Computed values

At the HSE06 ΔSCF on r2SCAN geometries level, an O atom (neighbours Ga at 1.89 Å (which has 4 O), In at 2.06 Å (5 O), In at 2.16 Å (6 O)) in amorphous mixed oxide of indium, gallium and zinc in the atomic proportions 3:2:1 (quenched sample no. 8, free of defects) (remark: not checked against measurements; a learned potential made the glass) shows an O 1s binding energy relative to the average for oxygen in the defect-free film of 0.25 eV.